First-principles data

SevenNet-l3i5 (machine-learned potential) run on Rh4Cr [I4/m] finished: Voigt–Reuss–Hill shear modulus = 88.08 GPa, E_Hill = 238.5 GPa, C11 = 368.7 GPa, C12 = 200.4 GPa, C13 = 249.9 GPa, C33 = 309.6 GPa
DFT (r2SCAN) run on Mn5PtC2 [Immm] (remark: doubtful: the cell is unstable against strain in DFT) finished: Voigt–Reuss–Hill shear modulus = 83.20 GPa, E_Hill = 199.3 GPa, ν_H = 0.198, speed of sound (longitudinal, polycrystalline) = 4.981 km s⁻¹, speed of sound (shear waves, polycrystal) = 3.057 km s⁻¹, Debye temperature Θ_D from the average sound velocity = 444.9 K
PET-OMat-S (machine-learned potential) run on ZrHf5P2As2 [Amm2] (remark: doubtful: it relaxed to a cell whose proportions differ from the given one's by over 8%) finished: Voigt–Reuss–Hill shear modulus = 37.75 GPa, E_Hill = 103.0 GPa, frequency of the highest optical mode at Γ in the computed cell = 340.0 1/cm, mixing energy relative to Hf3PAs and Zr3PAs in the Cmcm structure = 6.450 meV per atom, ν_H = 0.365, speed of sound (longitudinal, polycrystalline) = 4.197 km s⁻¹
SevenNet-l3i5 (machine-learned potential) run on Pd8MnV2 [C2/m] finished: Voigt–Reuss–Hill shear modulus = 39.56 GPa, E_Hill = 108.4 GPa, ν_H = 0.370, speed of sound (longitudinal, polycrystalline) = 4.343 km s⁻¹, speed of sound (shear waves, polycrystal) = 1.970 km s⁻¹, Debye temperature Θ_D from the average sound velocity = 268.6 K